Simulation summary

| Crystal | System | Method | Remark | ΔE, separated reactants → adsorbed products [eV] | Reaction energy from the separated reactants to the separated products [eV] |
|---|---|---|---|---|---|
| amorphous HfO2 surface with an OH density of 6.7 nm⁻² | reaction O-[C3H9Si]* + Hf(NMe2)4 → O-Hf(NMe2)3* + [C3H9Si]NMe2 (Hf(NMe2)4 = tetrakis(dimethylamido)hafnium) at a full inhibitor layer of (diethylamino)trimethylsilane (bound by SiMe3(NEt2) + H* → SiC3H9* + C4H11N; 2.5 per nm²), 1.19 nm² cell | r²SCAN+rVV10 | not checked against measurements; one patch of a glass that a learned potential made; other bonds change too | -0.32 | -0.12 |